the reaction Ir(EtCp)(cod)* → Ir(EtCp)* + cod* on Ir(100), cod: 1,5-cyclooctadiene
functional: rev-vdW-DF2
remark: this method puts whole depositions too far uphill
reaction energy for separately adsorbed reactants and products: -3.47 eV